Q: What does r2SCAN meta-GGA give for rock salt zirconium nitride (#225) (+1.6% biaxial strain in the (110) plane, other dimensions held)?
A: The phonon-limited resistivity at 300 K is 17.1 μΩ cm.
Experimentally, unstrained ZrN (cubic (A1), Fm-3m) has a resistivity of 13.6 μΩ cm.

Task: estimate the DFT (PBEsol) result for AgAl$_3$ (#15).
Answer: phonon-limited resistivity at 300 K 7.6 μΩ cm

Task: estimate the r2SCAN meta-GGA result for ScSb (P63/mmc).
Answer: phonon-limited resistivity at 300 K 22.3 μΩ cm

Task: estimate the DFT (PBEsol) result for TaW$_2$MoAs$_4$ (#25).
Answer: phonon-limited resistivity at 300 K 22.9 μΩ cm

Task: estimate the DFT (PBEsol) result for YNi$_4$Ga (#65).
Answer: phonon-limited resistivity at 300 K 13.1 μΩ cm

Q: What does DFT (PBEsol) give for MgY2Al7 (P-4m2)?
A: The phonon-limited resistivity at 300 K is 38.8 μΩ cm.

Q: What does r2SCAN meta-GGA give for Hf2Nb2N3 (Imm2)?
A: The phonon-limited resistivity at 300 K is 49.6 μΩ cm.

Task: estimate the r2SCAN meta-GGA result for SrCuGaN (P4/nmm).
Answer: phonon-limited resistivity at 300 K 27.1 μΩ cm

Q: What does DFT (PBEsol) give for MgSc$_2$Ga (#123)?
A: The phonon-limited resistivity at 300 K is 32.6 μΩ cm.

Task: estimate the r2SCAN meta-GGA result for RuNiIr (#107).
Answer: phonon-limited resistivity at 300 K 11.2 μΩ cm

Q: What does DFT (PBEsol) give for YHfB$_4$ (#191) (1 + 1 superlattice)?
A: The phonon-limited resistivity at 300 K is 7.6 μΩ cm.

Task: estimate the DFT (PBEsol) result for Ti3HfCN3 (I4mm).
Answer: phonon-limited resistivity at 300 K 17.9 μΩ cm

Task: estimate the r2SCAN meta-GGA result for Zr2NbC2 (C2/c).
Answer: phonon-limited resistivity at 300 K 28.5 μΩ cm

Q: What does DFT (PBEsol) give for IrCu$_2$Al$_4$ (#65)?
A: The phonon-limited resistivity at 300 K is 9.7 μΩ cm.

Task: estimate the DFT (PBEsol) result for Nb$_2$CuCS$_2$ (#156).
Answer: phonon-limited resistivity at 300 K 49.8 μΩ cm

Task: estimate the DFT (PBEsol) result for LuTiGa (P4/nmm).
Answer: phonon-limited resistivity at 300 K 68.7 μΩ cm